{"compound": "Hf10Pb2PdZn3", "space_group": "Amm2", "method": "r²SCAN+rVV10", "magnetization M [Bohr magnetons per atom]": 0.00}
{"compound": "Ba3O3Pb2", "space_group": "P4/nmm", "method": "r²SCAN+rVV10", "atomic volume [Å³/atom]": 23.4}
{"compound": "GeIrO4", "space_group": "P2/m", "method": "DFT (r2SCAN)", "shear modulus μ [GPa]": 44, "Young's modulus [GPa]": 108}
{"compound": "Co2NaO4", "space_group": "R-3m", "method": "DFT (r2SCAN)", "shear modulus μ [GPa]": 54, "Young's modulus [GPa]": 138}
{"compound": "(100) cesium tungstate surface", "space_group": "Pnma", "method": "r²SCAN+rVV10", "surface formation energy [J/m^2]": 0.37}
{"compound": "Ba2BiI", "space_group": "R-3m", "system": "interstitial H", "method": "r²SCAN, against HSE06's band edges", "donor ionization energy [eV]": 0.74, "acceptor level position above E_v [eV]": 0.72, "trap depth of the deepest defect level, relative to the nearest band edge [eV]": 0.72, "E_f(H_i⁺, E_F = E_VBM) [eV]": 0.55}
{"compound": "BeS2Zn", "space_group": "I-42d", "system": "missing sulfur atom", "method": "the study of a defect in DD-RSH-CAM (with r²SCAN's lattice and size correction)", "anion vacancy donor level below the conduction band minimum (DD-RSH-CAM) [eV]": 2.56, "DD-RSH-CAM acceptor ionisation energy of the defect, measured from the valence band edge [eV]": 4.33, "DD-RSH-CAM depth of the defect's deepest level from the nearer band edge [eV]": 2.15}
{"compound": "LuNaP2S6", "space_group": "R3", "system": "ISPIN = 1", "method": "r²SCAN+rVV10", "ΔH_f [eV atom⁻¹]": -1.04}
{"compound": "AlCo3Ir4", "space_group": "P4/mmm", "method": "DFT (r2SCAN)", "magnetization M [Bohr magnetons per atom]": 0.46}
{"compound": "AlO12Sc7", "space_group": "R-3", "method": "hybrid DFT (HSE06)", "magnetization M [Bohr magnetons per atom]": 0.00}
{"compound": "As3CsSi21", "space_group": "Pm", "method": "DFT (r2SCAN)", "crystallographic density D_x [g cm⁻³]": 2.70, "ΔE vs. competing phases [meV atom⁻¹]": 55, "cohesive energy per atom [eV atom⁻¹]": 4.33, "Fermi-level density of states [per eV per atom]": 0.14}
{"compound": "Ag4CdGe2HgS8", "space_group": "P-4", "method": "a fit to the RPA's screening (on r²SCAN's bands)", "range-separation parameter of the model dielectric function [Å⁻¹]": 1.24}
{"compound": "La2SbSi", "space_group": "Cmcm", "method": "DFT (r2SCAN)", "crystallographic density D_x [g cm⁻³]": 5.68, "ΔE vs. competing phases [meV atom⁻¹]": 101, "cohesive energy per atom [eV atom⁻¹]": 4.84, "Fermi-level density of states [per eV per atom]": 0.60}
{"compound": "(011) BaO48Sr16W8Zn7 surface", "space_group": "P-1", "method": "DFT (r2SCAN)", "remark": "perhaps lowered by a distortion", "surface formation energy [J/m^2]": 1.37}
{"compound": "(201) Sn7Te8 surface", "space_group": "P4/mmm", "method": "r²SCAN+rVV10", "remark": "perhaps lowered by a distortion", "surface formation energy [J/m^2]": 0.34}
{"compound": "AlCo8", "space_group": "I4/mmm", "method": "DFT (r2SCAN)", "ΔE for the lowest-energy site swap of two unlike atoms [eV]": 0.14}
{"compound": "GaSe4SiTm2", "space_group": "P-3m1", "method": "DFT (r2SCAN)", "incompressibility [GPa]": 25}
{"compound": "PbMnO4", "space_group": "Pbcn", "method": "r²SCAN+U", "ΔH_f [eV atom⁻¹]": -1.48}
{"compound": "AlCd2Pt5Si7", "space_group": "P3m1", "system": "interstitial helium", "method": "DFT (r2SCAN)", "binding energy for single-He insertion [eV]": -0.84, "change in cell volume induced by one extra helium atom [Å3]": 3.9, "change in the cell's net magnetic moment due to a single helium interstitial [μB]": 0.00}
{"compound": "Bi3Ga2IrO9", "space_group": "P-1", "method": "HSE06+D3", "ΔH_f [eV atom⁻¹]": -1.27}
{"compound": "CsHf4N5", "space_group": "P21/m", "method": "r²SCAN+rVV10", "magnetization M [Bohr magnetons per atom]": 0.00}
{"compound": "(010) MoSeTe surface", "space_group": "Pnnm", "method": "r²SCAN+rVV10", "VBM depth below vacuum [eV]": 5.13}
{"compound": "LaO9SbW2", "space_group": "C2/c", "method": "DFT (r2SCAN)", "incompressibility [GPa]": 43}
{"compound": "RhTi23O48", "space_group": "Cm", "method": "r²SCAN+U", "ΔH_f [eV atom⁻¹]": -3.18}